Simulation summary

When AgMg$_{2}$InTe$_{4}$ (I$\bar{4}$2m) (gap: HSE06, wavelength: 589, thickness: 500) is calculated with r2SCAN+rVV10, the computed Kane energy at the minimum direct band gap is 9.19 eV. When α-LiAlO2 (R-3m) (gap: G0W0, wavelength: 150, thickness: 500) is calculated with r2SCAN, the computed Kane energy at the minimum direct band gap is 9.58 eV.